hydroxyl-covered monoclinic HfO2(-111) with OH densities of 2.3 nm⁻² (terminal) and 2.3 nm⁻² (bridging), surface O atom (bonded to Hf, and to Sb of the adsorbate; accepting an H bond from O; level with the adsorbate-free surface's top heavy atom) beside the adsorbed product of the step O-H* + Sb(NMe2)3 → O-Sb(NMe2)2* + HNMe2, 0.76 nm⁻² coverage / r2SCAN+rVV10 (remark: the product may have lower forms) / d(O–Hf) 2.08 Å / r(O_surf–Sb_ads) 1.92 Å / H···acceptor distance of the hydrogen bond accepted from O 1.88 Å